First-principles data

When Cr1 O7 Sb1 Sr3 (#107) is calculated with r2SCAN+U shifted to the HSE06 gap, the refractive index at long wavelengths is 1.94, the electronic permittivity is 3.78, the refractive index at 589 nm is 1.99, the birefringence at long wavelengths is 0.031, the birefringence at 589 nm is 0.039 and the onset of direct absorption at 1 per μm is 3.81 eV.
When Ag2BeSiS4 (I-4) is calculated with r2SCAN shifted to the HSE06 gap, the refractive index at long wavelengths is 2.38, the electronic permittivity is 5.68, the refractive index at 589 nm is 2.49, the birefringence at long wavelengths is 0.078, the birefringence at 589 nm is 0.087 and the Abbe number is 18.
We ran r2SCAN+rVV10 shifted to the HSE06 gap on Bi1 Ca3 P1 (#221) and found that its refractive index at long wavelengths is 3.50, its electronic permittivity is 12.3, its refractive index at 589 nm is 3.68, its onset of direct absorption at 1 per μm is 0.73 eV, its calculated onset above band gap is 0.11 eV and its onset of direct absorption at 10 per μm is 1.32 eV.
We ran r2SCAN shifted to the HSE06 gap+SOC on Ca2 Cs3 I7 (#139) and found that its refractive index at long wavelengths is 1.80, its electronic permittivity is 3.25, its refractive index at 589 nm is 1.85, its birefringence at long wavelengths is 0.006, its birefringence at 589 nm is 0.007 and its Abbe number is 25.